Simulation summary

r²SCAN (VASP) predicts that Be_Au at the ISF on the (111) plane in Au (Fm-3m, No. 225) (remark: not checked against measurements; a lower structure may be missing) has a segregation energy (on the site nearest the fault plane, negative if bound) of 0.003 eV and a segregation energy (on the lowest site near the fault, negative if bound) of -0.009 eV.